Calculated properties

Cs$_{2}$Na$_{3}$LiAsP [Pm, No. 6] by r2SCANh -> calculated lowest direct band-gap energy E$_{dir}$ 1.196 eV